compound & system & method & remark & total electron ionization cross section at 12 eV [Å²] & total electron ionization cross section at 15 eV [Å²] & total electron ionization cross section at 20 eV [Å²] & total electron ionization cross section at 30 eV [Å²] & total electron ionization cross section at 50 eV [Å²] & total electron ionization cross section at 70 eV [Å²] \\
\hline
gaseous SnCl4(NMe3) & name: tetrachloro(trimethylamine)tin & binary-encounter-Bethe (BEB) theory on Hartree-Fock orbitals with an ωB97M-V threshold & not checked against measurements & 0.387 & 2.71 & 8.47 & 16.8 & 23.8 & 25.2 \\
gaseous AlOF & name: fluorooxoaluminium & binary-encounter-Bethe (BEB) theory on Hartree-Fock orbitals with an ωB97M-V threshold & not checked against measurements & 0.277 & 0.927 & 1.91 & 3.50 & 4.93 & 5.37 \\
gaseous CuCl(OH) & name: chloro(hydroxo)copper & binary-encounter-Bethe (BEB) theory on Hartree-Fock orbitals with an ωB97M-V threshold & not checked against measurements; Hartree-Fock's electronic state may differ from DFT's & 0.261 & 1.14 & 2.79 & 5.11 & 7.22 & 7.82 \\
gaseous SnCl(OH) & name: chloro(hydroxo)tin & binary-encounter-Bethe (BEB) theory on Hartree-Fock orbitals with an ωB97M-V threshold & not checked against measurements & 0.294 & 1.45 & 3.52 & 6.21 & 8.24 & 8.58 \\